Computed values

dissociation of adsorbed Ru(acac)2(CO)2 into Ru(acac)(CO)2* and acac* on ruthenium(0001) bearing a CH3 precoverage of 5.0 nm⁻², 1.59 nm² cell, acac: acetylacetonate / optB88-vdW//rev-vdW-DF2 (remark: the same calculation in rev-vdW-DF2 missed its lab check on clean surfaces' barriers) / activation barrier from the adsorbed reactant 1.48 eV
F on O's site in amorphous InGaZnO4 of low density (4.75 g/cm³), at an O site originally bonded to Ga at 1.83 Å, Zn at 2.00 Å, In at 2.06 Å / HISS (remark: a learned potential made the glass; not checked against measurements; one site in one model) / Fermi level, counted upwards from the conduction band minimum, at which the ion takes two electrons and parts into a neutral O vacancy and a distant ion (charge +1) -0.23 eV
amorphous GaZnO_x (Ga/Zn = 2/1), Ga atom (bonded to 4 O; 2.23 Å from the defect) at interstitial H (charge -1; as a hydroxyl; nearest metals Ga at 2.2 Å, Ga at 2.2 Å, Zn at 2.4 Å, Ga at 2.9 Å and Ga at 3.1 Å) / LAK on r2SCAN geometries (remark: such values missed their lab check; a learned potential made the glass; metals trap two of the electrons) / quadrupole coupling C_Q of ⁷¹Ga 15.5 MHz
In at the Σ13 (510)[001] symmetric tilt grain boundary in bcc Mo, one solute atom per 0.76 nm² / PBEsol (remark: the same calculation in r2SCAN missed its lab check) / segregation energy from a substitutional site in bulk Mo (negative if bound) (most stable site) -1.27 eV
p(2×2) asymmetric-dimer phase of bare Ge(100), band of the scissor of CH2 bonded to C and N (mixed with the antisymmetric deformation of CH3 bonded to N; antisymmetric deformation of CH3 bonded to C; 4 modes per cell) at the reacting site after the step Hf(NEtMe)4 → Hf(NEtMe)3* + NEtMe*, 1.3 nm² surface cell / r2SCAN+rVV10 (remark: the product may have lower forms) / harmonic wavenumber of the band's lowest mode 1452 cm-1 / harmonic wavenumber of the band's highest mode 1501 cm-1
adlayer of RuCp on Al/Ru-terminated RuAl(110), supercell area of 1.01 nm² / RPBE//rev-vdW-DF2 (remark: not checked against measurements) / mean formation energy per adsorbate (1.0 per nm², against Ru(s), CH4(g) and H2(g)) 6.06 eV / mean formation energy per adsorbate (2.0 per nm², against Ru(s), CH4(g) and H2(g)) 6.21 eV / mean formation energy per adsorbate (3.0 per nm², against Ru(s), CH4(g) and H2(g)) 6.41 eV / mean formation energy per adsorbate (3.9 per nm², against Ru(s), CH4(g) and H2(g)) 6.69 eV
NiSi2 in Fm-3m, vacancy-mediated migration of W, on the Ni sublattice, in a pair with one Ni vacancy / r2SCAN (remark: this method missed its lab check) / activation energy of diffusion at a fixed vacancy concentration 3.51 eV
isolated cobalt adatom on the (0001) surface of titanium subjected to 1.5% tensile biaxial strain / RPBE (remark: the same calculation in r2SCAN+rVV10 missed its lab check on metal adatoms; the adatom is metastable, as it's lower once it enters or rearranges the surface; functionals disagree on its spin) / adsorption energy from the free atom (negative if bound) -4.297 eV
N2O on Ir(111) in the presence of preadsorbed EtCp (1.9 ligands/nm²), supercell area of 1.61 nm² / rev-vdW-DF2 (remark: this method missed its lab check on clean surfaces) / adsorption energy (negative if bound) -0.85 eV
lone W adatom on 3% biaxially compressed Pt(111) / r2SCAN+rVV10 (remark: the program warned about an electronic state) / distance to the nearest Pt atom (at the easiest hop's saddle) 2.32 Å / height above the clean surface's outermost atom (at the easiest hop's saddle) 1.70 Å / Bader charge (at the easiest hop's saddle) 1.07 e / magnitude of its Hirshfeld spin moment (at the easiest hop's saddle) 0.52 μB
InP, Pt at the In position (PtIn), M_tot = 2 μ_B at q = +1, M_tot = 3 μ_B at q = 0 / HISS + one-dimensional multiphonon theory with HSE06 coupling (remark: the spin is unsure; from an extrapolated curve; such values missed their lab check badly, and real capture can be far faster) / direct multiphonon capture cross-section at 300 K (hole capture at charge 0) 1.4e-14 cm²
Si-Si bond breaking in SiH(OH)-Si by HF/H3O⁺ in water, edge site, ten-atom Si cage with H termination, (100)-face cluster model, 3 further explicit waters, etchant at 1 mol/L, its parts already together, a second alternative to the lowest path found, direct path with no adduct / ωB97M-V/C-PCM//B3LYP-D4 (remark: this method missed its lab check) / Gibbs energy barrier at 25 °C (largest rise from the reactants or any minimum reached first) 123.9 kJ/mol
gaseous AlMe(OMe), name: methoxo(methyl)aluminium / binary-encounter-Bethe (BEB) theory on G0W0 levels//ωB97X-D3(BJ) (remark: not checked against measurements) / electron energy at the peak of the ionization cross section 70 eV
N on C's site near the interface of SiO2 on the polar faces of 4H-SiC, 1.5 Å into the 4H-SiC from interface 1, the Si face, (0001), of 4H-SiC against SiO2, at a site bonded to 4 Si / TASK (remark: one site in one model; one charge is only metastable; the same calculation in HSE06 missed its lab check) / transition level above valence band of 4H-SiC (0/-1) 3.39 eV
polar orthorhombic (Pca21) HfO2 with Al on 6.25% of the cation sites and Nb on 6.25% of the cation sites, (001) film, 0% epitaxial strain, one Hf28Al2Nb2O64 SQS supercell / r2SCAN+rVV10 / mean Bader charge of O -1.36 e
O3 on Rh(211) with 1.7 hfac nm⁻² preadsorbed, 1.78 nm² cell, hfac: hexafluoroacetylacetonate / rev-vdW-DF2 (remark: this method missed its lab check on clean surfaces; it may split as it lands; an adsorbed state may be short-lived; the layer has a lower arrangement that the search missed; the search may have missed a lower arrangement of the layer; the clean surface's cell may differ in width) / change in adsorption energy from the clean surface (positive if weaker) 0.03 eV